[optB88-vdW] InGa2AlSe6 [R3, No. 146], under biaxial strain of +1.6% in the (0001) plane (remark: doubtful): electronic density of states near the Fermi level (within about 0.2 eV) = 0.017 states/eV per atom
[revPBE] IrCuAl [C2/m, No. 12], at p = 4 GPa: electronic density of states near the Fermi level (within about 0.2 eV) = 0.507 states/eV per atom
[PBE] Cd3SnSe2Te2 [Pmmm, No. 47]: electronic density of states near the Fermi level (within about 0.2 eV) = 0.165 states/eV per atom
[LAK] MoAs [P63/mmc, No. 194]: electronic density of states near the Fermi level (within about 0.2 eV) = 0.447 states/eV per atom, avg. Fermi velocity vF = 5.649 10⁵ m/s
[LDA] Ag2InAl3 [Fmm2]: electronic density of states near the Fermi level (within about 0.2 eV) = 0.378 states/eV per atom
[r2SCAN] Sn3Ge5 [Cm]: electronic density of states near the Fermi level (within about 0.2 eV) = 0.112 states/eV per atom
[PBEsol] SrPbGe2O6 [P4/mmm, No. 123], +0.75% [001] uniaxial strain: electronic density of states near the Fermi level (within about 0.2 eV) = 0.011 states/eV per atom, elastic strain energy = 0.406 meV per atom, uniaxial stress (+ tensile, − compressive) = 1.678 GPa
[LDA] PtTl2 [I4/mcm, No. 140] (remark: doubtful): electronic density of states near the Fermi level (within about 0.2 eV) = 0.342 states/eV per atom